Simulation summary

Crystal, System, Functional, Remark, Initial-state In 1s binding-energy shift (relative to its element's mean in the defect-free film) [eV], Initial-state In 1s binding-energy shift (relative to the same atom without the defect) [eV]
amorphous indium zinc oxide with an atomic In:Zn ratio of 1:1, "In atom (bonded to 5 O; to 6 O without the defect; 2.53 Å from the defect) at an O vacancy holding one H (charge +1; as H on metal; the missing O was bonded to 4 In; nearest metals In at 2.1 Å, In at 2.1 Å, In at 2.4 Å, In at 2.5 Å and In at 3.6 Å)", r2SCAN, "not checked against measurements; a learned potential made the glass; without the cell's charged background, about 0.2 eV higher per unit of positive charge; with the core hole its sign may differ", 0.03, 0.29